DFT results

r²SCAN gives an In atom (with a share of the trapped electrons; neighbours O at 2.11, 2.12, 2.26 and 2.41 Å; nearest metal Ga at 2.64 Å; 4.52 Å from the defect) at interstitial H (charge -1; as a hydroxyl; nearest metals Ga at 2.4 Å, Zn at 2.6 Å, In at 2.8 Å, Ga at 3.1 Å and Zn at 3.3 Å) in amorphous InGaZnO4 (a-InGaZnO4) (remark: not checked against measurements; a learned potential made the glass; metals trap two of the electrons, and in HSE06 such forms are almost never as stable as charge +1; includes a lasting rearrangement of the glass; without the cell's charged background, about 0.2 eV higher per unit of positive charge; with the core hole its sign may differ) an initial-state In 1s core-level binding energy shift relative to the In average in the defect-free film of 0.08 eV and an initial-state In 1s core-level shift (CLS) from the same atom's binding energy in the pristine structure of 0.32 eV.